First-principles data

## Pb$_3$Fe$_2$(PO$_4$)$_4$ in #14
r2SCAN+U results
maximum sphere-projected spin moment: 4.07 μB
energy of the most stable non-altermagnetic spin configuration with respect to the most stable altermagnetic one: -1.0 meV per magnetic atom